Calculated properties

tetragonal SiSnTe (No. 129), +2.4% biaxial strain in the (001) plane, other dimensions held / DFT-PBEsol / N(E) within ~0.2 eV of EF: 0.437 states/eV per atom
NbWTe4 (P-6m2) / DFT-PBEsol / N(E) within ~0.2 eV of EF: 0.581 states/eV per atom
orthorhombic nickel diantimonide (NiSb₂) (No. 58), +1.2% biaxial strain in the (001) plane / DFT-PBEsol / N(E) within ~0.2 eV of EF: 0.456 states/eV per atom
RhCu (Cmmm), at 12 GPa / DFT-r2SCAN / N(E) within ~0.2 eV of EF: 1.139 states/eV per atom / mean carrier speed at the Fermi energy: 3.824 10⁵ m/s
TaAl (P-6m2) / WC / N(E) within ~0.2 eV of EF: 0.484 states/eV per atom / mean carrier speed at the Fermi energy: 5.954 10⁵ m/s / total energy with respect to the CuPt structure type: -118.5 meV atom⁻¹
cubic YZn₂ (No. 227) / DFT-PBEsol / N(E) within ~0.2 eV of EF: 0.701 states/eV per atom / Hill shear modulus: 42.20 GPa / modulus of elasticity (Hill average): 107.2 GPa / elastic constant C11: 125.7 GPa / elastic constant C12: 53.78 GPa / elastic constant C44: 46.96 GPa
Zr2NbRu3Si3 (Amm2), -3% uniaxial strain along [010] / DFT-PBE / N(E) within ~0.2 eV of EF: 0.591 states/eV per atom
monoclinic ordered In₀.₅Ga₁.₅NAs (No. 6), +2.25% biaxial strain in the (001) plane / MS2 / N(E) within ~0.2 eV of EF: 0.091 states/eV per atom
trigonal CoInNi (No. 156) / LAK / N(E) within ~0.2 eV of EF: 0.692 states/eV per atom / spin polarisation near the Fermi level: -50.40 % / largest atomic spin magnetic moment: 2.105 μ_B
rhombohedral CdTi (No. 166) / DFT-r2SCAN / N(E) within ~0.2 eV of EF: 0.810 states/eV per atom / mean carrier speed at the Fermi energy: 2.951 10⁵ m/s / total energy with respect to the P4/nmm structure: 179.7 meV atom⁻¹
orthorhombic Hf₃Nb₄ (No. 42) / DFT (LDA) / N(E) within ~0.2 eV of EF: 1.532 states/eV per atom
orthorhombic platinum silicide, -1.2% biaxial strain in the (001) plane / TPSS / N(E) within ~0.2 eV of EF: 0.250 states/eV per atom
monoclinic Mo₄TaTi (No. 10) / DFT-r2SCAN / N(E) within ~0.2 eV of EF: 0.779 states/eV per atom
TiPtAl2 (Fm-3m), on the lattice of TiNiAl2 / DFT-r2SCAN / N(E) within ~0.2 eV of EF: 0.435 states/eV per atom / mean carrier speed at the Fermi energy: 4.324 10⁵ m/s / spin polarisation near the Fermi level: 82.52 % / Hill shear modulus: 92.54 GPa / modulus of elasticity (Hill average): 241.3 GPa / elastic constant C11: 287.5 GPa
HfWCN (P3m1), +1.5% uniaxial strain along [0001] / PW91 / N(E) within ~0.2 eV of EF: 0.381 states/eV per atom / mean carrier speed at the Fermi energy: 3.579 10⁵ m/s
AuNiB (Pmn21), on the lattice of PdNiB / DFT-PBE / N(E) within ~0.2 eV of EF: 0.226 states/eV per atom
hexagonal Ga₂LaRh₃ (No. 191), +2% biaxial strain in the (0001) plane / DFT-PBE (remark: doubtful: the k-mesh, or the interpolation on it, may be too coarse) / N(E) within ~0.2 eV of EF: 0.548 states/eV per atom
monoclinic Al₂FeO₆Ru (No. 12) / SCAN / N(E) within ~0.2 eV of EF: 0.351 states/eV per atom / spin polarisation near the Fermi level: -62.67 % / largest atomic spin magnetic moment: 3.773 μ_B
NbW4 (Fmmm) / DFT-PBEsol / N(E) within ~0.2 eV of EF: 0.412 states/eV per atom
body-centered cubic titanium, at 20 GPa / DFT-PBE / N(E) within ~0.2 eV of EF: 1.843 states/eV per atom / mean carrier speed at the Fermi energy: 3.512 10⁵ m/s
hexagonal As₄CdGeP₂ (No. 187), at 3 GPa / LAK / N(E) within ~0.2 eV of EF: 0.292 states/eV per atom
Ag4CuAl5 (P-6m2), +3.38% shear strain between [11-20] and [0001] / r²SCAN+D4 / N(E) within ~0.2 eV of EF: 0.241 states/eV per atom
tetragonal copper gallium sulfide (CuGaS₂) (No. 123) / PBE+D3(BJ) / N(E) within ~0.2 eV of EF: 0.376 states/eV per atom / mean carrier speed at the Fermi energy: 6.988 10⁵ m/s / Hill shear modulus: 50.46 GPa / modulus of elasticity (Hill average): 130.2 GPa / elastic constant C11: 161.9 GPa / elastic constant C12: 70.85 GPa
rhombohedral ordered InP₀.₅Sb₀.₅ (No. 160), at 4 GPa / optB86b-vdW (remark: doubtful) / N(E) within ~0.2 eV of EF: 0.038 states/eV per atom